Computed values

clean ruthenium (0001) versus OH-terminated amorphous SiO2 (4.1 OH/nm²), initial uptake of bis(cyclopentadienyl)ruthenium after the inhibitor aniline (100 Pa; a layer with a one-molecule gap in each cell wherever it stays), partial pressure of the precursor: 10 Pa by transition-state theory on r²SCAN+rVV10 (no better than guessing on published processes) (remark: this method missed its lab check on sticking probabilities; first steps on ideal surfaces, not a film's selectivity; one patch of a glass that a learned potential made; the slab has a lower form; this approach missed its lab check on selectivity; uptake on Ru(0001) may be too high) => log10 of the uptake rate on Ru(0001) over that on SiO2 (150 °C) 18.2, log10 of the uptake rate on Ru(0001) over that on SiO2 (250 °C) 14.6, log10 of the uptake rate on Ru(0001) over that on SiO2 (350 °C) 12.2